Simulation summary

| formula | symmetry | functional | heat of formation [eV atom⁻¹] | experiment |
|---|---|---|---|---|
| ReTaO₆ | #1 | r²SCAN | -2.26 | - |
| ThCuNS | #166 | r²SCAN | -1.49 | - |
| Hf₇PbO₁₅ | #4 | r²SCAN | -3.54 | - |
| HfN | P63/mmc | r²SCAN | -1.87 | HfN (B1, Fm-3m): formation enthalpy = -88.2 kcal/mol (298 K) |
| Ba2SrCa2Si2N6 | C2/c | r²SCAN | -1.25 | - |
| Na3CoAu2Sn3 | P-62m | r2SCAN+rVV10 | -0.20 | - |
| Nb15AlC16 | Im-3m | r²SCAN | -0.58 | - |
| PbTi₂O | #63 | r²SCAN | -1.29 | - |
| TiBaSiO₅ | #14 | HSE06 | -3.13 | - |
| RhPtAs | P-62m | r²SCAN | -0.24 | - |
| Ta₆CsC₃Se₆ | #162 | r²SCAN | -0.98 | - |
| IrTi₈Al₁₅O₄₀ | #6 | HSE06 | -3.04 | - |
| Y2CrO6 | P42/nnm | r²SCAN | -3.00 | - |
| CdZn2Be2S5 | C2 | r2SCAN+rVV10 | -1.02 | - |
| Zr₃InBa₁₆O₂₄ | #1 | r2SCAN0 | -2.94 | - |
| Au₅Ta₆C₄ | #194 | r²SCAN | -0.44 | - |
| Sn₅Al₃Ir₈Ta₈Li₃ | #160 | r²SCAN | -0.67 | - |
| Co2ZrGe | P63/mmc | r²SCAN | -0.39 | - |
| SrHg4TeS4 | C2 | r2SCAN+rVV10 | -0.64 | - |
| Ca₈(OH)₁₄Te·H₂O | #8 | r2SCAN+rVV10 | -1.93 | - |
| ordered In₀.₅Ga₀.₅Te | #62 | r2SCAN+rVV10 | -0.41 | - |
| Fe₁₁Si₅ | #221 | r²SCAN | -0.17 | - |
| Ba3Nb4O12 | Im-3m | r²SCAN | -3.11 | - |
| Cu₂Ca₄Te₃ | #164 | GGA-PBEsol | -1.08 | - |